First-principles data

| compound | space group | system | functional | remark | minimum optical phonon frequency ω_min at the Γ point (imaginary modes negative) [1/cm] |
|---|---|---|---|---|---|
| Mg2GeZnO4 | P4mm | same cell size and shape as Mg2CdZnO4 | DFT (PBEsol) | - | -220.7 |
| MoSeTe | P-6m2 | - | rVV10 | - | 23.48 |
| In2ClBr | P4/mmm | - | PET-MAD-S 1.6 (machine-learned potential) | - | -38.30 |
| Li2CdPb | Fm-3m | - | PBE+D3 | - | 67.88 |
| CuPt-ordered GaAlAs2 | - | uniaxial ε_[0001] = -4.5%, ε⊥ = 0 | GFN1-xTB (tight binding) | - | 32.56 |
| α-GeTe | R3m | at 4.5 GPa | r2SCAN meta-GGA | - | 87.43 |
| SnSiC2 | P6_3mc | - | PET-OMat-S (machine-learned potential) | - | 83.27 |
| AlBN2 | P3m1 | under biaxial strain of -3% in the (0001) plane, other dimensions fixed | DFT (PBEsol) | - | 139.2 |
| Ga4Al3As7 | Cm | ordering with Cm symmetry, 48% of pairs unlike | GFN1-xTB (tight binding) | - | 50.70 |
| tungsten trioxide | P4/nmm | -3% isotropic strain within the (001) plane | r2SCAN meta-GGA | - | -168.1 |
| alpha-quartz SiO2 | P3221 | - | DFT (PBE) | - | 112.5 |
| TaSi | P6_3/mmc | P = 1.5 GPa | DFT-LDA | - | 64.30 |
| calcite-type iron borate | - | - | r2SCAN meta-GGA | not the ground state | 202.2 |
| ZrTaGe2Si2 | C2 | - | MACE-MPA-0 (machine-learned potential) | - | 110.1 |
| Mn2PI | P3m1 | - | PET-OMat-S (machine-learned potential) | not the ground state; doubtful: it relaxed to a cell whose proportions differ from the given one's by over 8% | 28.95 |
| Hg2SeTe | R3m | same cell size and shape as Cd2SeTe | PBE+D4 | - | 11.64 |